When Fe11Ti4O20 in C2/c is calculated with r2SCAN+U, the heat of formation is -2.13 eV atom⁻¹. We ran DFT-r2SCAN on Ti7FeC6N2 in Fm-3m and found that its heat of formation is -1.01 eV atom⁻¹. When AlSiAsTe in #216 is calculated with DFT-HSE06, the heat of formation is -0.19 eV atom⁻¹. We ran DFT-HSE06 on LiCaFeF6 in P-31c and found that its heat of formation is -3.26 eV atom⁻¹. We ran DFT-r2SCAN on cesium bismuth selenide (CsBiSe$_{3}$) in #2 (no spin) and found that its heat of formation is -0.72 eV atom⁻¹. We ran r2SCAN+rVV10 on tungsten oxide (WO$_{3}$) in #159 and found that its heat of formation is -2.31 eV atom⁻¹. In experiments on WO3 (monoclinic, P21/c), the formation enthalpy is -842.7 kJ/mol (298 K). When Ga$_{3}$In$_{5}$Tl$_{3}$AuCs$_{8}$ in #173 is calculated with r2SCAN+rVV10, the heat of formation is -0.26 eV atom⁻¹. We ran r2SCAN+rVV10 on intermetallic PaSn in #71 and found that its heat of formation is -0.06 eV atom⁻¹. We ran r2SCAN+rVV10 on RhSbO3(TeO3) in P1 and found that its heat of formation is -1.17 eV atom⁻¹. We ran r2SCAN+U on CaMn8O16 in Pc and found that its heat of formation is -2.02 eV atom⁻¹. When BiLa$_{4}$SbO$_{10}$ in #4 (no spin) is calculated with r2SCAN+rVV10, the heat of formation is -2.99 eV atom⁻¹. When HfScGe$_{2}$N$_{5}$ in #62 is calculated with DFT-r2SCAN, the heat of formation is -1.01 eV atom⁻¹. We ran DFT-r2SCAN on MgSr$_{3}$GeP$_{4}$ in #52 and found that its heat of formation is -0.98 eV atom⁻¹. When titanium technetium oxide (Ti$_{2}$TcO$_{6}$) in #10 is calculated with DFT-r2SCAN, the heat of formation is -2.76 eV atom⁻¹. We ran DFT-r2SCAN on intermetallic Mn$_{3}$Fe in #123 and found that its heat of formation is 0.05 eV atom⁻¹. When Sc3AlCrN5 in Pm is calculated with DFT-r2SCAN, the heat of formation is -1.74 eV atom⁻¹. We ran r2SCAN+U on FeNi$_{2}$SbO$_{6}$ in #33 and found that its heat of formation is -1.48 eV atom⁻¹. We ran DFT-r2SCAN on FrWCl7 in P-1 (no spin) and found that its heat of formation is -1.29 eV atom⁻¹. We ran DFT-r2SCAN on tantalum germanide (Ta$_{4}$Ge) in #65 and found that its heat of formation is -0.14 eV atom⁻¹. When copper iridium oxide (CuIrO$_{2}$) in #8 (no spin) is calculated with DFT-r2SCAN, the heat of formation is -0.62 eV atom⁻¹. We ran r2SCAN+U on nickel cobalt iridium oxide (NiCoIr$_{2}$O$_{6}$) in #47 and found that its heat of formation is -1.07 eV atom⁻¹. We ran DFT-r2SCAN on LaBaSbO$_{5}$ in #14 (no spin) and found that its heat of formation is -2.65 eV atom⁻¹. When strontium indium zirconium nitride (SrIn$_{2}$ZrN$_{4}$) in #164 is calculated with DFT-r2SCAN, the heat of formation is -0.77 eV atom⁻¹. We ran r2SCAN+rVV10 on molybdenum selenide (MoSe$_{3}$) in #189 and found that its heat of formation is -0.30 eV atom⁻¹.